Calculated properties

Q: What does r²SCAN+rVV10//rev-vdW-DF2 give for CH₃ adsorbate on Ru(0001) predosed with 0.6 p-cymene per square nanometre (1.59 nm² cell, cymene: p-cymene) (remark: the same calculation in rev-vdW-DF2 missed its lab check on clean surfaces)?
A: The adsorption energy (negative if bound) is -2.34 eV.

Task: estimate the optB88-vdW//rev-vdW-DF2 result for SiCl₂F₂ adsorbed on Si-terminated ZrSi₂(021) (c < a < b) (remark: the same calculation in rev-vdW-DF2 missed its lab check).
Answer: adsorption energy (negative if bound) -0.39 eV and formation energy (against HF(g), SiH4(g), HCl(g) and H2(g)) -4.68 eV

Task: estimate the r²SCAN+rVV10 result for SiMe2(NMe2)2 adsorbed on bare wurtzite ZnO(10-10) (molecular adsorbate, areal density 0.75 nm⁻²) (remark: not checked against measurements).
Answer: adsorption energy (negative if bound) -2.15 eV

Q: What does optB88-vdW//rev-vdW-DF2 give for Rh(acac)(CO)₂ on Rh(211) pre-covered with 7.9 O atoms per nm² (1.78 nm² cell, acac: acetylacetonate) (remark: the same calculation in rev-vdW-DF2 missed its lab check on clean surfaces; the surface itself rearranges)?
A: The adsorption energy (negative if bound) is -1.86 eV.

Task: estimate the rev-vdW-DF2 result for Mo(PF3)6 adsorbed on Si-terminated tetragonal MoSi2(112) precovered with 3.6 I per nm² (1.65 nm² cell) (remark: this method missed its lab check on clean surfaces).
Answer: adsorption energy (negative if bound) -0.62 eV and change in adsorption energy from the clean surface (positive if weaker) -0.10 eV

Task: estimate the optB88-vdW//rev-vdW-DF2 result for MoCp(CO)2(NO) adsorbed on Mo(110) precovered with 4.6 O per nm² (simulation cell of 1.75 nm² in the surface plane) (remark: the same calculation in rev-vdW-DF2 missed its lab check on clean surfaces).
Answer: adsorption energy (negative if bound) -5.81 eV

Q: What does RPBE//rev-vdW-DF2 give for the CH₃C(CH₂)CH₃ adsorbate on the Hf/N-terminated HfN(100) facet (remark: the same calculation in rev-vdW-DF2 missed its lab check)?
A: The adsorption energy (negative if bound) is -0.03 eV and the formation energy (against CH4(g) and H2(g)) is 3.65 eV.

Task: estimate the HSE06-D3//r²SCAN+rVV10 result for SiMe2(NMe2)2 adsorbed on hydroxylated β-Ga2O3(010), with 5.8 terminal OH and 5.8 bridging OH per nm² (molecular adsorbate, areal density 0.73 nm⁻²) (remark: not checked against measurements).
Answer: adsorption energy (negative if bound) -1.01 eV

Task: estimate the rev-vdW-DF2 result for adsorbed BCl₃ on bare Ag(111) (molecular adsorbate, areal density 0.87 nm⁻²) (remark: the same calculation in r2SCAN+rVV10 missed its lab check).
Answer: adsorption energy (negative if bound) -0.34 eV

Task: estimate the RPBE result for atomic N adsorbed on bare IrO2(110) (coverage 0.83 per nm²) (remark: the same calculation in r2SCAN+rVV10 missed its lab check; the thin slab distorts; at best metastable, as a reacted form is lower in r2SCAN+rVV10; a bond of the surface opens).
Answer: adsorption energy (negative if bound) -3.80 eV and adsorption energy (against half a free N2 molecule) 1.26 eV

Task: estimate the ωB97M-V//r²SCAN+rVV10 result for EtSH adsorbed on bare tetragonal SrTiO3(001), SrO-ended (molecular adsorbate, areal density 0.83 nm⁻²) (remark: not checked against measurements; the real surface's reconstruction is left out; at best metastable, as a reacted form is lower in r2SCAN+rVV10).
Answer: adsorption energy (negative if bound) -0.66 eV

Q: What does rev-vdW-DF2 give for AlCl₃ on Al/Rh-terminated RhAl(110) with 15.8 preadsorbed Rh atoms per nm² (simulation cell of 1.01 nm² in the surface plane) (remark: this method missed its lab check on clean surfaces; an adsorbed state may be short-lived)?
A: The adsorption energy (negative if bound) is -2.41 eV.

Task: estimate the RPBE//rev-vdW-DF2 result for Al(CH3)2F adsorbed on Al-terminated NiAl(100) (remark: the same calculation in rev-vdW-DF2 missed its lab check; some starts fell apart, so it may be short-lived).
Answer: adsorption energy (negative if bound) -1.16 eV and formation energy (against Al(s), CH4(g), HF(g) and H2(g)) -1.12 eV

Task: estimate the HSE06-D3//r²SCAN+rVV10 result for OH on clean GaP(110) (molecular adsorbate, areal density 0.80 nm⁻²) (remark: the same calculation in r2SCAN+rVV10 missed its lab check).
Answer: adsorption energy (negative if bound) -2.38 eV

Q: What does vdW-DF2 give for atomic N/Re(0001), clean surface (surface coverage 0.95 /nm²) (remark: the same calculation in r2SCAN+rVV10 missed its lab check)?
A: The adsorption energy (negative if bound) is -6.20 eV and the adsorption energy (against half a free N2 molecule) is -1.09 eV.

Q: What does RPBE//rev-vdW-DF2 give for HCl adsorbed on Ni/Si-terminated NiSi(111) precovered with 2.6 H per nm² (1.16 nm² cell) (remark: the same calculation in rev-vdW-DF2 missed its lab check on clean surfaces)?
A: The adsorption energy (negative if bound) is 0.04 eV and the change in adsorption energy from the clean surface (positive if weaker) is 0.00 eV.